Computed values

r2SCAN meta-GGA gives a Zn atom (bonded to 4 O; 2.47 Å from the defect) at an O vacancy holding two H (charge +2; as one H on metal and a hydroxyl; the missing O was bonded to 2 In and 1 Ga; nearest metals Ga at 1.7 Å, In at 2.0 Å, In at 2.3 Å, In at 3.6 Å and Zn at 4.6 Å) in amorphous InGaZnO4 of low density (4.75 g/cm³) (remark: such values missed their lab check; a learned potential made the glass) a quadrupole coupling C_Q of ⁶⁷Zn of 29.2 MHz and a field-gradient asymmetry η of 0.24.